DFT results

compound  symmetry  theory  result
LaNi3  R-3m  r²SCAN  magnetization M 0.12 Bohr magnetons per atom
Sr2Pd6GeBi  C2/m  r²SCAN  absorptive part ε2 of the interband dielectric function averaged from 800 to 2500 nm 27
C14H16N10O8S2  P-1  r2SCAN+rVV10  V/N 10.4 A^3/atom
LaTaO4 (lanthanum orthotantalate)  Pbca  HSE06  bandgap calculated with spin–orbit coupling (SOC) 4.19 eV
Sc6IrSb2  P-62m  r²SCAN  elastic shear modulus 37.7 GPa; E-modulus 98.2 GPa; Poisson ratio 0.30; density ρ 5.81 g/cm^3; hydrostatic bulk modulus 82.9 GPa; universal elastic anisotropy index 0.59
La3Rh4Sn2  C2/m  r²SCAN  calculated E_gap 0.00 eV
Cs3HgMn2Cl9  R-3m  r2SCAN+U+rVV10  effective mass of electrons 0.72 m_0
CuAu2F8  P21/c  r²SCAN  magnitude of the Cu spin magnetic moment with spin-orbit coupling 0.77 Bohr magnetons; total spin magnetization with SOC 1.00 μB per formula unit